r2SCAN+U run on monoclinic KMnCmWO6 in P2_1, monoclinic finished: first-neighbor distance r(W–O) = 1.83 Å, first-neighbor distance r(Mn–O) = 2.11 Å, minimum Cm–O interatomic distance = 2.38 Å, first-neighbor distance r(K–O) = 2.57 Å
r²SCAN run on tetragonal Rh14NiMn in P4/mmm, tetragonal finished: Ni quadrupolar coupling constant C_Q (absolute value) = 2.64 MHz, Ni NQR frequency ν_NQR (highest line) = 1.32 MHz
r²SCAN run on MgPtAl in Pnma finished: unscreened plasma energy of the conduction electrons = 5.98 eV, smallest principal Drude plasma energy ħω_p = 5.43 eV, ħω of the lowest plasmon = 17.31 eV, negative of the ratio of the real to the imaginary part of the permittivity at 633 nm = 1.1, solar-weighted absorptance of an optically thick sample = 27 %, VLT (10 nm film) = 33 %
r²SCAN run on orthorhombic Sc4BiSe3 in Pmmm, orthorhombic finished: cell volume per atom = 22.1 Å³ per atom
r²SCAN run on orthorhombic Zn2BaSb2 in Pnma, orthorhombic finished: electronic band gap at the r2SCAN level without SOC = 0.08 eV
r²SCAN run on orthorhombic Hf2PrLiN4 in Cmcm, orthorhombic finished: Hf quadrupolar coupling constant C_Q (absolute value) = 824 MHz, Hf NQR frequency ν_NQR (highest line) = 164 MHz
r²SCAN run on orthorhombic Mg5SrGe2 in Immm, orthorhombic finished: first-neighbor distance r(Mg–Ge) = 2.74 Å, first-neighbor distance r(Sr–Ge) = 3.37 Å
r²SCAN run on tetragonal Zn2AgNi in P4/mmm, tetragonal finished: Im ε_inter at ħω = 3 eV = 14, Im ε_inter at ħω = 5 eV = 6.4